Ti on Sn's site in rutile SnO2 (P42/mnm) (net spin 1 μB at charge +1 and 0 μB at charge 0) was studied in HSE06 + one-dimensional multiphonon theory (remark: other routes probably dominate; such values missed their lab check badly, and real capture can be far faster), where its electron-capture cross section of the +1 charge state at 300 K, direct multiphonon process equals 2.1e-22 cm², its electron-capture cross section of the +1 charge state at 150 K, direct multiphonon process equals 3.3e-23 cm², its electron-capture cross section of the +1 charge state at 450 K, direct multiphonon process equals 1e-21 cm², its Cn (300 K, direct multiphonon capture, defect charge q = +1 before capture) equals 5.1e-15 cm³/s and its Ea of the electron capture cross section around 300 K, defect initially in charge state +1 equals 0.10 eV.

The reaction ZrH* + 3 F* → ZrHF3(g) at the added Zr atom (originally bonded to 6 F) on β-ZrF4(100) plus one ZrF4 formula unit (lateral cell area of 1.54 nm²) was studied in RPBE//r2SCAN+rVV10 (remark: not checked against measurements), where its desorption energy of the volatile etch product equals 0.00 eV.

A K_Al center in wurtzite aluminium nitride (M_tot = 0 μ_B at q = +2, M_tot = 1 μ_B at q = +1) was studied in HSE06 (remark: the spin is unsure; may be a broken-symmetry spin state; the carrier changes its orbital on the way; such barriers missed their lab check, and real ones can be far lower), where its hole capture barrier Eb (classical, CCD, initial charge state q = +1) equals 0.01 eV and its Marcus-theory energy barrier to hole capture, initial charge +1 equals 0.00 eV.

The (Fe_Ga–Zr_Ga) defect complex in beta-gallium sesquioxide (C2/m) (q = +1, S = 5/2, 6-fold and 6-fold coordinated Ga sites with mean O–Ga distances of 2.00 and 2.00 Å, approximate C1 symmetry) was studied in HSE06, where its total spin-up minus spin-down population of the Fe atoms equals 4.30 electrons, its total spin-up minus spin-down population of the Ga atoms equals 0.03 electrons, its total spin-up minus spin-down population of the O atoms equals 0.66 electrons and its total spin-up minus spin-down population of the Zr atoms equals 0.00 electrons.

Within r2SCAN, (V_N + H) near the interface of polar-oriented GaN with overlying SiO2 (1.3 Å deep in GaN, interface 1, Ga-face (0001) GaN/SiO2) (remark: one site in one model; the defect moves or rebonds away from this site; includes a wider rearrangement of the stack; its depth differs with its charge; not checked against measurements) is found to have a H trapping energy relative to the H interstitial 4.8 Å into GaN (positive = bound), EF = EC of GaN of 2.98 eV.

Within HSE06, O vacancy with added S near the amorphous ZrO2/amorphous Al2O3 interface (0.1 Å into the a-Al2O3 from interface 1) (remark: one site in one model; this method missed its lab check) is found to have a thermodynamic transition level ε(+2/0) relative to the valence band maximum of amorphous ZrO2 of 2.22 eV.

An O atom (bonded to 2 In, 1 Ga and 1 Zn; 3.98 Å from the defect) at an O vacancy holding one H (charge -1; as H on metal; the missing O was bonded to 4 In; nearest metals In at 1.8 Å, In at 2.1 Å, In at 2.5 Å, In at 2.5 Å and Ga at 3.4 Å) in amorphous InGaZnO_x (In/Ga/Zn molar ratio 4/1/1) was studied in r2SCAN (remark: not checked against measurements; a learned potential made the glass; it may ionize in a larger cell; metals trap two of the electrons, and in HSE06 such forms are almost never as stable as charge +1; without the cell's charged background, about 0.2 eV higher per unit of positive charge; with the core hole its sign may differ), where its O 1s binding energy shift in the initial-state approximation, relative to the O mean in the pristine film equals -0.21 eV and its initial-state ΔBE(O 1s) vs. the same atom without the defect equals -0.22 eV.

Within RPBE//rev-vdW-DF2, the CH3-covered Al/Cu-terminated θ-CuAl2(101) surface (simulation cell of 1.41 nm² in the surface plane) (remark: not checked against measurements; the surface itself rearranges; at best metastable in rev-vdW-DF2; may be far too high, as forms that rebuild the surface were set aside) is found to have a mean energy of adsorption per adsorbed species at 10.7 nm⁻² (more negative = stronger binding, zero = unbound) of -1.06 eV.

The O atom (of those within 4 Å) whose 1s level changes most at an O vacancy holding one H (charge +1) in amorphous InGaZnO_x (In/Ga/Zn molar ratio 1/3/2) was studied in r2SCAN (remark: such values missed their lab check; a learned potential made the glass; some sites include a lasting rearrangement of the glass), where its site-averaged magnitude of C_Q for ¹⁷O (24 sites) equals 4.16 MHz, its smallest magnitude of C_Q = e²qQ/h for ¹⁷O among 24 sites equals 1.35 MHz, its max abs(C_Q) of ¹⁷O over 24 sites equals 6.43 MHz, its standard deviation (1σ) of the magnitude of the ¹⁷O quadrupolar coupling constant C_Q over 24 sites equals 1.47 MHz and its unsigned ¹⁷O QCC (C_Q), avg. of the 6 O(2 Ga, 1 Zn) sites equals 5.11 MHz.

One Kr atom in a-LaAlO3 was studied in PBE0-D3(BJ) on r2SCAN+rVV10 geometries (remark: not checked against measurements; a learned potential made the glass; in some cells the energy may include a settling of the glass, or counted from a lower form of the glass), where its ΔE_sol (free gas → lowest-energy site, negative if exothermic, median over 5 cells) equals 0.95 eV.

The (Mg_B–O_N) defect complex in h-boron nitride (P63/mmc) (at the measured lattice, charge +1, spin 1/2, about Cs symmetry, nucleus: O with 2 B at 1.41 Å and 1 Mg at 1.95 Å, part of the defect, 2.78 Å from the atom with the most spin) was studied in PBEsol on HSE06 geometries, where its ¹⁷O Fermi contact term equals 3.16 MHz, its anisotropic part b of the ¹⁷O hyperfine interaction (A∥ = a_iso + 2b) equals 0.29 MHz, its nuclear quadrupole coupling constant of ¹⁷O equals -5.15 MHz and its N↑ − N↓ in the atom's Voronoi cell equals 0.002 electrons.

Within LAK on r2SCAN geometries, an O atom (bonded to 3 Ga at 1.85 to 1.92 Å) in a-In-Ga-O (cation ratio In:Ga = 1:5) (defect-free, melt-quenched sample 8) (remark: such values missed their lab check; a learned potential made the glass) is found to have a C_Q(¹⁷O) of 4.36 MHz.